Computed values

At the r2SCAN+U level, Ba8V7O22 [C2/m, No. 12] shows an enthalpy of formation of -2.96 eV per atom.
At the r2SCANh level, CoCr4Te8 [P-3m1, No. 164] shows an enthalpy of formation of -0.40 eV per atom.
At the DFT (r2SCAN) level, BaCu3SbO5 [C2/c] shows an enthalpy of formation of -1.44 eV per atom.
According to DFT (r2SCAN), Ti5C2S [C2/m] has an enthalpy of formation of -1.00 eV per atom.
At the r2SCAN+U level, CuNiFeSnO5 [Pmn21, No. 31] shows an enthalpy of formation of -1.46 eV per atom.
At the r2SCAN+rVV10 level, Ba2MoN2 [P63/m, No. 176] shows an enthalpy of formation of -0.78 eV per atom.
At the DFT (r2SCAN) level, Y2Sc3Ni3 [P-3m1, No. 164] shows an enthalpy of formation of -0.23 eV per atom.
According to DFT (r2SCAN), Sc4Pt5Si3 [Pm, No. 6] has an enthalpy of formation of -1.21 eV per atom.
According to r2SCAN+rVV10, Ga2Sn2O3 [P-3, No. 147] has an enthalpy of formation of -1.44 eV per atom.
According to DFT (r2SCAN), NbSn [Immm] (no spin) has an enthalpy of formation of -0.07 eV per atom.
At the DFT (r2SCAN) level, SrMgFe2 [I4/mmm] shows an enthalpy of formation of 0.14 eV per atom.
According to DFT (r2SCAN), Cd3RhO6 [R-3] has an enthalpy of formation of -0.94 eV per atom.
According to DFT (r2SCAN), GeNbO [I4/mmm, No. 139] has an enthalpy of formation of -1.16 eV per atom.
According to r2SCAN+U, LuTiO3 [Cc, No. 9] has an enthalpy of formation of -3.54 eV per atom.
According to hybrid DFT (HSE06), KAl23O34 [Cm, No. 8] has an enthalpy of formation of -3.04 eV per atom.
According to DFT (r2SCAN), Ir2O3 [Ia-3] has an enthalpy of formation of -0.36 eV per atom.
According to DFT (r2SCAN), Y3ScO6 [R3, No. 146] has an enthalpy of formation of -3.81 eV per atom.
According to DFT (r2SCAN), VAu [P4/mmm, No. 123] has an enthalpy of formation of -0.12 eV per atom.
At the r2SCAN+rVV10 level, PdZrF8 [P42/m, No. 84] shows an enthalpy of formation of -2.64 eV per atom.
According to r2SCAN+U, Ba2NiPdO5 [P21/c] has an enthalpy of formation of -1.87 eV per atom.
According to DFT (r2SCAN), L12 Pd3Sn [Pm-3m] has an enthalpy of formation of -0.50 eV per atom.
At the r2SCAN+U level, NbWO4 [P2/c, No. 13] shows an enthalpy of formation of -2.45 eV per atom.
At the DFT (r2SCAN) level, Sc2Ti2N3 [C2/m, No. 12] shows an enthalpy of formation of -1.83 eV per atom.
According to r2SCAN+rVV10, CsCuTe3Se [P212121, No. 19] has an enthalpy of formation of -0.45 eV per atom.